DFT results

amorphous InGaZnO4 (cooled at 3 K/ps), O atom (bonded to 2 Ga and 2 Zn; to 1 In, 1 Ga and 1 Zn without the defect; 3.91 Å from the defect) at interstitial H (charge -1; as a hydroxyl; nearest metals Ga at 2.4 Å, Ga at 2.4 Å, In at 2.6 Å, In at 2.7 Å and In at 2.9 Å) by DFT-r2SCAN (remark: such values missed their lab check; a learned potential made the glass; metals trap two of the electrons, and in HSE06 such forms are almost never as stable as charge +1) → quadrupole coupling C_Q of ¹⁷O -1.78 MHz, field-gradient asymmetry η 0.84